Simulation summary

When HgCdTe2(100) [P-4m2] [zincblende (110)] covered by HfS2(0001) [P-3m1] is calculated with r²SCAN+rVV10 with HSE06 band edges, the valence band offset ΔE_v (positive if lower in HgCdTe2) is -1.52 eV and the conduction band offset ΔE_c (positive if lower in HgCdTe2) is -0.108 eV.